Computed values

Within r2SCAN, a (0 2 1) slab of PbTi2O6 (space group Pbcn, #60) is found to have a surface formation energy of 1.09 J/m2.

Within r2SCAN, a (1 1 0) slab of ScPd6Sn (space group Fm-3m, #225) is found to have a surface formation energy of 1.64 J/m2.

A (0001) slab of Zr4SiC3 (space group P63/mmc, #194) was studied in r2SCAN, where its surface formation energy equals 2.24 J/m2.

Within r2SCAN, a (0 0 1) slab of Co8RhGe8Te7 (space group P1, #1) is found to have a surface formation energy of 0.54 J/m2.

Within r2SCAN, the (010) surface of Ni8ZnSi2 (space group Immm) (no spin) is found to have a surface formation energy of 2.33 J/m2.

A (11-21) slab of MoAs (space group P-6m2, #187) was studied in r2SCAN+rVV10, where its surface formation energy equals 1.99 J/m2.

A (1 1 1) slab of ZrMoAl (space group Amm2, #38) was studied in r2SCAN, where its surface formation energy equals 2.26 J/m2.

A (10-11) slab of AgRhS2 (space group R3m, #160) was studied in r2SCAN, where its surface formation energy equals 0.75 J/m2.

A (1 1 1) slab of full-Heusler Co2MnGe was studied in r2SCAN, where its surface formation energy equals 2.38 J/m2.

Within r2SCAN+rVV10, the (210) surface of La5Au2As (space group Pbam) is found to have a surface formation energy of 0.96 J/m2.

A (01-15) slab of LuPt2Cu3 (space group R3m, #160) was studied in r2SCAN+rVV10, where its surface formation energy equals 2.02 J/m2.

Within r2SCAN+rVV10, a (1 1 0) slab of antiperovskite Ca3PbO is found to have a surface formation energy of 1.05 J/m2.